Computed values

[r²SCAN] In₃Ir₂Zr₂Y (space group #38): PDOS(EF) of yttrium 4d orbitals per eV per atom of Y = 0.55, PDOS(EF) of zirconium 4d orbitals per eV per atom of Zr = 0.67, PDOS(EF) of iridium 5d orbitals per eV per atom of Ir = 0.42, PDOS(EF) of indium 5s orbitals per eV per atom of In = 0.028, PDOS(EF) of indium 5p orbitals per eV per atom of In = 0.42
[r²SCAN] InNb₂C (space group #166): ρλ figure of merit along the worst transport axis = 14.0 ×10⁻¹⁶ Ω m²
[r2SCAN+rVV10] PtRb₂P₂ (space group #63): energy above the ground-state hull = 0.0 meV per atom, cohesive energy Ec = 3.61 eV/atom, crystal density = 5.05 g/cm3, formation energy E_f calculated with spin–orbit coupling (SOC) = -0.617 eV/atom
[r²SCAN] W2Rh3Ir3 (space group Pm): ε2^inter(0.5 eV) = 55, ε2^inter(0.75 eV) = 47, ε2^inter(1 eV) = 36, ε2^inter(1.25 eV) = 31, ε2^inter(1.5 eV) = 32, ε2^inter(2 eV) = 38
[r2SCAN+rVV10] C₁₃H₉BrF₅N (space group #7): NN H–N separation = 1.05 angstrom, NN C–H separation = 1.08 angstrom, NN C–F separation = 1.33 angstrom, shortest C–C bond length = 1.38 angstrom, NN H–Br separation = 2.16 angstrom
[r²SCAN] BaSr6Ag2 (space group C2/m): mean atomic volume = 49.4 A^3/atom
[r²SCAN] CrBaTeO₆ (space group #5): bulk elastic modulus = 99 GPa
[r²SCAN] Ra2CaReO6 (space group Fm-3m): mean Bader atomic volume of radium = 25.4 Å^3, mean Bader atomic volume of calcium = 11.0 Å^3, mean Bader atomic volume of rhenium = 9.2 Å^3, mean Bader atomic volume of oxygen = 13.5 Å^3